First-principles data

Q: What does r²SCAN give for the (130) surface of LaRhIn2 (Cmcm)?
A: The electron work function is 3.85 eV.